Simulation summary

At the HSE06+D3(BJ) level, C9H9ClO3 (P2_1) (at 2 GPa) (remark: doubtful) shows a CBM effective mass of 4.04 m_0.

At the r2SCAN level, Mg2Cu4SiGeS6Se2 (Cm) (at 15 GPa) shows a CBM effective mass of 0.41 m_0.

At the r2SCAN level, Sr2In3GaO8 (R-3m) shows a CBM effective mass of 0.30 m_0.

According to rVV10, C6H12N2PdS4 (P-1) (-3% biaxial strain in the (100) plane) (remark: doubtful) has a CBM effective mass of 7.79 m_0.

At the HSE06 level, Cu2ZnTiS4 (Pmn2_1) (remark: doubtful) shows a CBM effective mass of 1.84 m_0.

According to LDA, Se2S (P21) (at 4 GPa) has a CBM effective mass of 0.27 m_0.

According to MS1, LiKPb2Cl6 (R3) has a CBM effective mass of 0.91 m_0.

At the rev-vdW-DF2 level, ZrSe2O6 (P-3m1) (remark: doubtful) shows a CBM effective mass of 1.04 m_0.

According to r2SCAN, CaCrF5 (Immm) (remark: doubtful) has a CBM effective mass of 1.35 m_0.

At the r2SCAN level, TiZrO4 (C2/m) (remark: doubtful) shows a CBM effective mass of 3.56 m_0.

At the r2SCAN level, KAlHf2O6 (Amm2) shows a CBM effective mass of 0.51 m_0.

At the r2SCAN+D3(BJ) level, SrAg2Te2 (P-3m1) shows a CBM effective mass of 0.14 m_0.